Computed values

Ca2 Li1 O1 Sb1 [P4/mmm, no. 123] by HSE06 => volume per atom 19.9 Å³ per atom
MgZnPb2Br8 [C2/m], -4.5% uniaxial strain along [010], other dimensions held by r²SCAN+D3(BJ) (remark: without LO-TO splitting) => ω_max(Γ) 247 cm⁻¹
Sc2InYN4 [P2/m] by HSE06 => theoretical direct gap Eg,dir 1.877 eV
Au4 Cu1 Mg2 [I4/mmm, no. 139] by TM => volume per atom 17.3 Å³ per atom